Simulation summary

1. Al3PAs2 (P3m1), +2% uniaxial strain along [1-100], other dimensions held: HSE06 calculated min. direct gap 2.836 eV